{"compound": "Te_W point defect in suspended monolayer 2H-WTe2", "method": "HSE06", "remark": "the spin is unsure; such sites, shapes and spins missed their lab check", "overall spin moment when the charge is +1 [Bohr magnetons]": 1}
{"compound": "oxygen vacancy with incorporated nitrogen near the interface between amorphous HfO2 and the amorphous InGaZn4O7 beneath it", "system": "d_int = 0.9 Å (in a-InGaZn4O7, from interface #2)", "method": "HSE06", "remark": "one site in one model", "total spin magnetization in charge state +2 [Bohr magnetons]": 1, "shortest bond length of the N atom, to O, charge state +2 [angstrom]": 1.349, "intrinsic atomic orbital (IAO) partial charge of N in charge state +2 [e]": -0.45, "highest Hirshfeld atomic spin density, on N, q = +2 [Bohr magnetons]": 0.67}
{"compound": "SiO2 on Si0.75Ge0.25(001) strained to Si", "system": "Si dangling bond (backed by two Si and one Ge, a centre of the Pb family) near the interface, 0.9 Å into the Si0.75Ge0.25 from interface 1", "method": "HSE06", "remark": "one site in one model", "total spin magnetization in charge state 0 [Bohr magnetons]": 1, "length of the shortest bond formed by the Si atom, with Si, in the 0 charge state [angstrom]": 2.298, "intrinsic atomic orbital (IAO) partial charge of Si in charge state 0 [e]": -0.05, "highest Hirshfeld atomic spin density, on Si, q = 0 [Bohr magnetons]": 0.57}
{"compound": "Ti adatom at the Se surface of suspended single-layer Janus 2H-WSSe", "method": "HSE06", "remark": "the same atoms are lower as another defect; such sites, shapes and spins missed their lab check", "overall spin moment when the charge is -1 [Bohr magnetons]": 5, "d_NN(Ti–Se), q = -1 [angstrom]": 2.48, "h_Ti above the outer atomic plane (q = -1) [angstrom]": 1.59, "Bader charge on Ti (q = -1) [e]": 0.76}
{"compound": "interstitial H near the interface of amorphous HfO2 on amorphous InGaZnO4", "system": "0.5 Å into the amorphous HfO2 from interface 1, bonded to 1 O at charge +1, bonded to 1 In + 1 Zn at charge -1", "method": "HSE06", "remark": "one site in one model", "total spin magnetization in charge state +1 [Bohr magnetons]": 0.00, "shortest bond length of the H atom, to O, charge state +1 [angstrom]": 0.969, "intrinsic atomic orbital (IAO) partial charge of H in charge state +1 [e]": 0.40}
{"compound": "Si dangling bond (backed by three N) near the interface of SiO2 on Si3N4 (model 2)", "system": "d_int = 2.4 Å (in a-Si3N4, from interface #2)", "method": "HSE06", "remark": "one site in one model", "total spin magnetization in charge state 0 [Bohr magnetons]": 1, "shortest bond length of the Si atom, to N, charge state 0 [angstrom]": 1.762, "intrinsic atomic orbital (IAO) partial charge of Si in charge state 0 [e]": 1.08, "highest Hirshfeld atomic spin density, on Si, q = 0 [Bohr magnetons]": 0.64}
{"compound": "interface-adjacent O vacancy in the SiO2/4H-SiC(11-20) heterostructure", "system": "interface 2, depth 4.0 Å into a-SiO2, 2 silicon neighbors", "method": "HSE06", "remark": "one site in one model", "total spin magnetization in charge state 0 [Bohr magnetons]": 0.00, "minimum Si–Si distance across the vacancy (q = 0) [angstrom]": 2.46}
{"compound": "N-vacancy defect near the interface between Al2O3 and Al0.25Ga0.75N(0001)", "system": "1.5 Å into Al0.25Ga0.75N from interface 1, Ga face (0001) of Al0.25Ga0.75N against Al2O3, site bonded to 1 Al + 3 Ga", "method": "HSE06", "remark": "one site in one model", "total spin magnetization in charge state -1 [Bohr magnetons]": 0.00, "minimum Ga–Ga distance across the vacancy (q = -1) [angstrom]": 2.62}